Simulation summary

We ran PBE+D3 on Cu6 P5 Sr2 (space group Fmmm, orthorhombic) and found that its N(E) within ~0.4 eV of E$_F$ is 0.210 states/eV per atom.

When a (110)-oriented surface of Cd2 S1 Se1 (space group P4/mmm, tetragonal) (slab thickness = 11.1 Å) is calculated with DFT-PBEsol, the E$_{vac}$ − E$_F$ is 5.17 eV.

We ran DFT (r2SCAN) on V$_{Al}^{0}$ (site 2 of 5) in Al10 Mo1 W1 (space group P312, trigonal) (vs. pure elements, 36 atoms/cell) and found that its E$_{form}$ is 2.12 eV.

We ran vdW-DF-C09 on a sheet of InSbSe3 (space group C2/m) (1 layer) and found that its cleaving energy is 0.44 J/m^2.

We ran DFT (LDA) on P$_{Te}$ (site 2 of 5) in Mo4 Se3 Te5 (space group Pm, monoclinic) (with 10% phosphorus) and found that its N(E) within ~0.4 eV of E$_F$ is 0.343 states/eV per atom.

When a two-dimensional crystal of Hf1 S4 Ti1 (space group P2/m, monoclinic) (2-layer) is calculated with PBE+D3(BJ), the vertical distance between the top and bottom atoms is 8.596 Å and the average interlayer spacing is 5.670 Å.

We ran hybrid DFT (HSE06) on La$_{Hf}$ in t-hafnium(IV) oxide (1 in every 8 substituted) and found that its calculated largest eigenvalue gap in the neighborhood of the Fermi level is 5.787 eV, its calculated HOMO-LUMO energy gap ΔE$_{HL}$ is 0.000 eV, its total magnetization of the cell is 1 μ_B and its maximum site-projected spin moment is 0.105 μ_B. As measured, undoped HfO2 (phase not stated) has a band gap of 5.8 eV.

When Al4 Ni1 Ti1 (space group Amm2, orthorhombic) is calculated with DFT-PBEsol, the formation energy from the elements is -0.38 eV per atom.

We ran DFT-PBE on C substituting for N (next to 3 Al and 1 Ga) in Ga2AlN3 (space group P3m1) (1 in 12) and found that its lattice constant a is 3.192 Å, its unit-cell parameter c is 7.849 Å, its avg. dopant–NN distance (4 neighbors) is 1.980 Å and its change in average atomic volume is 1.336 %.

We ran DFT (LDA) on Bi1 Sb1 Sn1 Te4 (space group R3m, rhombohedral) and found that its average volume per atom is 31.8 Å^3/atom.

We ran DFT-PBE on a (110)-oriented surface of cubic potassium tetrahydridoborate (space group F-43m, cubic) (slab thickness = 7.1 Å) and found that its height difference between the highest and lowest nuclei in the film is 6.626 Å and its shortest interatomic contact is 1.226 Å.

We ran PET-MAD-S 1.6 (machine-learned potential) on SnCdTe2 (space group R-3m) and found that its average volume per atom is 30.2 Å^3/atom.

When a (001)-oriented surface of Ga1 N3 Sc2 (space group I4/mmm, tetragonal) (slab thickness = 13.2 Å) is calculated with DFT-PBEsol, the IP is 3.51 eV.

When RuIrCo (space group Imm2) is calculated with MACE-MPA-0 (machine-learned potential), the bulk elastic modulus is 293 GPa.

We ran DFT (r2SCAN) on Al1 B3 Ga2 N6 (space group Cm, monoclinic) and found that its shortest interatomic contact is 1.502 Å.

When Cd2 Mn3 Te5 (space group R3m, rhombohedral) is calculated with DFT-PBEsol (remark: not the ground state), the total magnetic moment per atom is 1.50 μ_B/atom.